DFT results

HSE06 + Boltzmann transport with a constant mean free path gives Y2Pd2In (P4/mbm) (r2SCAN structure) (remark: the same calculation in r2SCAN missed its lab check) a Hall carrier density at 295 K from the absolute value of the average Hall coefficient of 6.06 ×10²² cm⁻³ and a Hall-effect mobility at 295 K per nm of carrier mean free path of 0.451 cm²/(V s). HSE06 + Boltzmann transport with a constant mean free path gives LiCaPb (P-6m2) (r2SCAN-relaxed structure) (remark: the same calculation in r2SCAN missed its lab check) a Hall carrier density at 295 K from the absolute value of the average Hall coefficient of 0.425 ×10²² cm⁻³ and a Hall-effect mobility at 295 K per nm of carrier mean free path of 4.23 cm²/(V s). r²SCAN + Boltzmann transport with a constant mean free path predicts that Heusler Rh2CuSn (r2SCAN-relaxed structure) (remark: this method missed its lab check) has a Hall carrier density at 295 K from the absolute value of the average Hall coefficient of 1.47 ×10²² cm⁻³ and a Hall-effect mobility at 295 K per nm of carrier mean free path of 3.16 cm²/(V s). r²SCAN + SOC + Boltzmann transport with a constant mean free path gives Zr5Al3C (P6_3/mcm) (r2SCAN-relaxed structure) (remark: the same calculation in r2SCAN missed its lab check; so anisotropic that a polycrystal's value can lie far from the mean) a Hall carrier density at 295 K from the absolute value of the average Hall coefficient of 2.87 ×10²² cm⁻³ and a Hall-effect mobility at 295 K per nm of carrier mean free path of 1.31 cm²/(V s). PBEsol + Boltzmann transport with a constant mean free path predicts that YB2C2 (P4/mbm) (r2SCAN-relaxed structure) (remark: the same calculation in r2SCAN missed its lab check) has a Hall carrier density at 295 K from the absolute value of the average Hall coefficient of 2.38 ×10²² cm⁻³ and a Hall-effect mobility at 295 K per nm of carrier mean free path of 1.79 cm²/(V s). HSE06 + Boltzmann transport with a constant mean free path gives MgZn2-type CsNa2 (r2SCAN-relaxed structure) (remark: the same calculation in r2SCAN missed its lab check) a Hall carrier density at 295 K from the absolute value of the average Hall coefficient of 0.857 ×10²² cm⁻³ and a Hall-effect mobility at 295 K per nm of carrier mean free path of 2.03 cm²/(V s). r²SCAN + SOC + Boltzmann transport with a constant mean free path predicts that OsAl (Pm-3m) (r2SCAN structure) (remark: the same calculation in r2SCAN missed its lab check) has a Hall carrier density at 295 K from the absolute value of the average Hall coefficient of 4.54 ×10²² cm⁻³ and a Hall-effect mobility at 295 K per nm of carrier mean free path of 2.25 cm²/(V s). r²SCAN + Boltzmann transport with a constant mean free path gives Ta2Co (I4/mcm) (r2SCAN-relaxed structure) (remark: this method missed its lab check; the bands' parts of the mean Hall coefficient nearly cancel, so unequal scattering could change even its sign) a Hall carrier density at 295 K from the absolute value of the average Hall coefficient of 14.6 ×10²² cm⁻³ and a Hall-effect mobility at 295 K per nm of carrier mean free path of 0.345 cm²/(V s). r²SCAN + Boltzmann transport with a constant mean free path gives shandite-type Pd3Tl2S2 (r2SCAN-relaxed structure) (remark: this method missed its lab check; the bands' parts of the mean Hall coefficient nearly cancel, so unequal scattering could change even its sign) a Hall carrier density at 295 K from the absolute value of the average Hall coefficient of 1.27 ×10²² cm⁻³ and a Hall-effect mobility at 295 K per nm of carrier mean free path of 2.00 cm²/(V s). r²SCAN + Boltzmann transport with a constant mean free path predicts that SrZn5 (P6/mmm) (r2SCAN-relaxed structure) (remark: this method missed its lab check) has a Hall carrier density at 295 K from the absolute value of the average Hall coefficient of 5.14 ×10²² cm⁻³ and a Hall-effect mobility at 295 K per nm of carrier mean free path of 0.982 cm²/(V s). PBEsol + Boltzmann transport with a constant mean free path gives Heusler YPd2Pb (r2SCAN-relaxed structure) (remark: the same calculation in r2SCAN missed its lab check; the lattice has imaginary phonons at 295 K in one or more functionals) a Hall carrier density at 295 K from the absolute value of the average Hall coefficient of 2.51 ×10²² cm⁻³ and a Hall-effect mobility at 295 K per nm of carrier mean free path of 1.90 cm²/(V s). PBEsol + Boltzmann transport with a constant mean free path predicts that SrPtGe3 (I4mm) (r2SCAN-relaxed structure) (remark: the same calculation in r2SCAN missed its lab check) has a Hall carrier density at 295 K from the absolute value of the average Hall coefficient of 3.56 ×10²² cm⁻³ and a Hall-effect mobility at 295 K per nm of carrier mean free path of 1.00 cm²/(V s). HSE06 + Boltzmann transport with a constant mean free path gives FeAl6 (Cmcm) (DFT-r2SCAN optimised structure, b_0 < a_0 < c_0) (remark: the same calculation in r2SCAN missed its lab check; so anisotropic that a polycrystal's value can lie far from the mean) a Hall carrier density at 295 K from the absolute value of the average Hall coefficient of 2.73 ×10²² cm⁻³ and a Hall-effect mobility at 295 K per nm of carrier mean free path of 1.05 cm²/(V s). r²SCAN + Boltzmann transport with a constant mean free path gives SrIn (Fdd2) (DFT-r2SCAN optimised structure, c_0 < a_0 < b_0) (remark: this method missed its lab check; its Fermi surface is small, so slight doping could change this greatly; the bands' parts of the mean Hall coefficient nearly cancel, so unequal scattering could change even its sign; so anisotropic that a polycrystal's value can lie far from the mean) a Hall carrier density at 295 K from the absolute value of the average Hall coefficient of 0.371 ×10²² cm⁻³ and a Hall-effect mobility at 295 K per nm of carrier mean free path of 1.05 cm²/(V s). HSE06 + Boltzmann transport with a constant mean free path gives SrPd2Si2 (I4/mmm) (r2SCAN-relaxed structure) (remark: the same calculation in r2SCAN missed its lab check) a Hall carrier density at 295 K from the absolute value of the average Hall coefficient of 16.8 ×10²² cm⁻³ and a Hall-effect mobility at 295 K per nm of carrier mean free path of 0.337 cm²/(V s). LAK + Boltzmann transport with a constant mean free path predicts that YNb6Sn6 (P6/mmm) (r2SCAN-relaxed structure) (remark: the same calculation in r2SCAN missed its lab check) has a Hall carrier density at 295 K from the absolute value of the average Hall coefficient of 0.513 ×10²² cm⁻³ and a Hall-effect mobility at 295 K per nm of carrier mean free path of 2.46 cm²/(V s).